First-principles data

LAK on r2SCAN geometries predicts that an O atom (bonded to 1 In and 3 Zn; 1.82 Å from the defect) at an O vacancy (charge +2; the missing O was bonded to 2 In and 2 Zn; nearest metals In at 1.6 Å, Zn at 2.8 Å, In at 2.8 Å, Zn at 3.2 Å and Zn at 3.2 Å) in amorphous indium zinc oxide with an atomic In:Zn ratio of 1:3 (remark: such values missed their lab check; a learned potential made the glass; includes a lasting rearrangement of the glass; the sign means little, as η is near 1) has a ¹⁷O quadrupolar coupling constant C_Q of 3.91 MHz.
HSE06 on r2SCAN geometries gives an O atom (bonded to 3 Ga; 3.82 Å from the defect) at interstitial H (charge +1; as a hydroxyl; nearest metals Ga at 2.5 Å, Ga at 2.6 Å, Ga at 2.9 Å, Ga at 3.0 Å and Ga at 3.3 Å) in amorphous Ga₂O₃ (a-Ga₂O₃) (remark: such values missed their lab check; a learned potential made the glass) a ¹⁷O quadrupolar coupling constant C_Q of 5.74 MHz.
r2SCAN meta-GGA predicts that an O atom (bonded to 1 In, 1 Ga and 1 Zn; 3.40 Å from the defect) at an O vacancy holding one H (charge -1; as H on metal; the missing O was bonded to 3 In and 1 Zn; nearest metals Zn at 1.5 Å, Zn at 1.7 Å, Zn at 1.8 Å, Zn at 2.4 Å and Zn at 3.2 Å) in amorphous InGaZnO₄ (a-InGaZnO₄) (remark: such values missed their lab check; a learned potential made the glass; metals trap two of the electrons, and in HSE06 such forms are almost never as stable as charge +1; includes a lasting rearrangement of the glass) has a ¹⁷O quadrupolar coupling constant C_Q of 4.58 MHz and an asymmetry parameter of the nuclear quadrupole interaction of 0.30.
r2SCAN with semicore states gives an O atom (bonded to 3 Ga at 1.85 to 1.95 Å) in amorphous gallium zinc oxide with an atomic Ga:Zn ratio of 2:1 (quenched structure 1, no defects) (remark: such values missed their lab check; a learned potential made the glass) a ¹⁷O quadrupolar coupling constant C_Q of 6.46 MHz.
r2SCAN meta-GGA predicts that an O atom (bonded to 4 In at 2.14 to 2.20 Å) in amorphous indium gallium zinc oxide with an atomic ratio of In:Ga:Zn = 3:1:1 (quenched structure 2, no defects) (remark: such values missed their lab check; a learned potential made the glass; the sign means little, as η is near 1) has a ¹⁷O quadrupolar coupling constant C_Q of -1.80 MHz and an asymmetry parameter of the nuclear quadrupole interaction of 0.94.
LAK on r2SCAN geometries gives an O atom (bonded to 3 In at 2.03 to 2.11 Å) in amorphous In₂O₃ (a-In₂O₃) (quenched structure 3, no defects) (remark: such values missed their lab check; a learned potential made the glass) a ¹⁷O quadrupolar coupling constant C_Q of 5.15 MHz.
HSE06 on r2SCAN geometries predicts that an O atom (bonded to 1 Ga and 3 Zn at 1.88 to 2.17 Å) in amorphous Ga-Zn oxide (Ga:Zn = 1:5) (defect-free, quenched sample 1) (remark: such values missed their lab check; a learned potential made the glass; the sign means little, as η is near 1) has a ¹⁷O quadrupolar coupling constant C_Q of -2.52 MHz.
LAK on r2SCAN geometries predicts that an O atom (neighbours Ga at 1.82 Å (which has 4 O), Ga at 1.85 Å (4 O), In at 2.07 Å (5 O); 2.33 Å from the defect) at an O vacancy (charge +2; the missing O was bonded to 2 In, 1 Ga and 1 Zn; nearest metals Ga at 2.0 Å, In at 2.1 Å, In at 2.5 Å, Zn at 2.6 Å and Zn at 3.2 Å) in amorphous indium gallium zinc oxide with an atomic ratio of In:Ga:Zn = 4:2:3 (remark: such values missed their lab check; a learned potential made the glass) has a ¹⁷O quadrupolar coupling constant C_Q of 4.25 MHz and an asymmetry parameter of the nuclear quadrupole interaction of 0.65.